formula & case & method & remark & ⁷¹Ga quadrupolar coupling constant C_Q [MHz] \\
\hline
a-InGaZnO₄ (cooling rate 270 K/ps) & Ga atom (bonded to 4 O; 3.09 Å from the defect) at interstitial H (charge -1; as H on metal; nearest metals Ga at 1.6 Å, Zn at 2.3 Å, Zn at 2.5 Å, In at 3.1 Å and Ga at 3.1 Å) & HSE06 on r2SCAN geometries & such values missed their lab check; a learned potential made the glass; usually not the lowest form at this charge & 21.7 \\